First-principles data

| Crystal | System | Functional | Pore widening as mean in-plane displacement of the nearest N atoms away from the guest [Å] |
|---|---|---|---|
| single Ar atom on freestanding 1L h-BN with one V_B defect | at the maximum of the minimum-energy path through the sheet | r2SCAN+rVV10 | 0.32 |